First-principles data

## TiMnKSe₃ [P1̄, #2]
r2SCAN meta-GGA results
magnetic moment per atom: 0.00 μ_B/atom

## AgRuO4 [P-1]
r2SCAN meta-GGA results
mean net atomic charge of Ag from Bader analysis: 0.93 e
mean net atomic charge of Ru from Bader analysis: 2.11 e
mean net atomic charge of O from Bader analysis: -0.76 e

## Ba₆N₃ClF₂ [P3̄m1, #164]
r2SCAN+rVV10 results
formation energy from the elements: -1.90 eV per atom

## IrSbBr₆ [C2, #5]
r2SCAN+rVV10 results
V_zz(Sb): 5.64 ×10²¹ V/m²
η_Q(Sb): 0.10
Sb quadrupolar coupling magnitude: 74.1 MHz
highest-frequency Sb NQR line: 22.2 MHz

## RbCuFe(PO4)2 [P21/c]
r2SCAN+U results
mean net atomic charge of Rb from Bader analysis: 0.90 e
mean net atomic charge of Cu from Bader analysis: 1.27 e
mean net atomic charge of Fe from Bader analysis: 2.07 e
mean net atomic charge of P from Bader analysis: 3.87 e
mean net atomic charge of O from Bader analysis: -1.50 e

## Li3Mg5GeBi3 [R3m]
r2SCAN+rVV10 results
conduction-band effective mass: 0.30 m0

## Ga₃NiCa₂ [P6₃/mmc, #194]
r2SCAN meta-GGA results
elastic shear modulus: 45.8 GPa
modulus of elasticity: 112 GPa
negative ratio of transverse to axial strain: 0.22
crystal density: 5.17 g/cm³
bulk modulus: 66.7 GPa
universal anisotropy index A^U: 0.08

## Ni3Al15Ge4 [Im-3m]
r2SCAN meta-GGA results
crystal density: 3.94 g/cm³

## K2VBr4Cl2 [C2/m]
r2SCAN+U+rVV10 results
cell volume per atom: 27.9 Å³/atom

## Mn₃Zn₂LiO₈ [C2/m, #12]
r2SCAN+U shifted to the HSE06 gap results
RI at 589 nm (vibration direction 26° from a): 2.29
refractive index for 589 nm light polarised parallel to the b-axis: 2.45
n(589 nm) at 59° from c: 2.47

## GaPdCaGe₂ [I4̄m2, #119]
r2SCAN meta-GGA results
volume-normalised absorption cross-section of a small spherical particle in water over 400–700 nm: 13 μm²/μm³
volume-normalised absorption cross-section of a small spherical particle in water over 700–1350 nm: 6.5 μm²/μm³

## Y2GaAl [Fm-3m]
r2SCAN meta-GGA results
imaginary part of the interband dielectric function at 0.5 eV: 1.9
imaginary part of the interband dielectric function at 0.75 eV: 8.2
imaginary part of the interband dielectric function at 1 eV: 18
imaginary part of the interband dielectric function at 1.25 eV: 37
imaginary part of the interband dielectric function at 1.5 eV: 40
imaginary part of the interband dielectric function at 2 eV: 30